| Compound | Space group | Case | Theory | Result |
|---|---|---|---|---|
| InP | F-43m | under a constant hydrostatic pressure of 8 GPa, in shear on (111) along [11-2], other stresses relaxed, stress and strain counted from the hydrostatic state | DFT-r2SCAN | volume change (at 21% shear strain) -1.6 %; volume change (at 24.5% shear strain) -2.2 %; volume change (at 28% shear strain) -2.9 %; volume change (at 31.5% shear strain) -3.6 %; volume change (at 35% shear strain) -4.5 % |
| trigonal In3 Ni2 | No. 164 | r2SCAN structure | DFT-r2SCAN | product ρλ of resistivity and mean free path (constant mean free path, along a) 12.9 ×10⁻¹⁶ Ω m²; product ρλ of resistivity and mean free path (constant mean free path, along c) 19.8 ×10⁻¹⁶ Ω m²; product ρλ of resistivity and mean free path (constant mean free path, from the conductivity's mean over directions) 14.6 ×10⁻¹⁶ Ω m² |